Computed values

According to r²SCAN, InZnSr4 (#123) has a Sr-4d N(EF) per eV per Sr atom of 0.50, a Zn-3d N(EF) per eV per Zn atom of 0.005, an In-5s N(EF) per eV per In atom of 0.046 and an In-5p N(EF) per eV per In atom of 0.48.

According to r²SCAN, AlSr2 (#139) has a Sr-4d N(EF) per eV per Sr atom of 0.33 and an Al-3p N(EF) per eV per Al atom of 0.43.

According to r2SCAN+rVV10, LaCeAg2Sb4 (P4mm) has a La-5d N(EF) per eV per La atom of 0.16, a La-4f N(EF) per eV per La atom of 0.056, a Ce-5d N(EF) per eV per Ce atom of 0.17, a Ce-4f N(EF) per eV per Ce atom of 1.42, an Ag-4d N(EF) per eV per Ag atom of 0.040 and a Sb-5s N(EF) per eV per Sb atom of 0.020.

According to r²SCAN, Al2FeSi2 (#12) has a Fe-3d N(EF) per eV per Fe atom of 0.57, an Al-3p N(EF) per eV per Al atom of 0.11 and a Si-3p N(EF) per eV per Si atom of 0.16.